rhombohedral CdZnAlIn3O8 (space group R3m) by PBEsol (remark: doubtful: the cell and its end members may not have kept one structure) => alloy formation enthalpy from the R3m parent compounds CdZnIn4O8 and CdZnAl4O8 61.86 meV atom⁻¹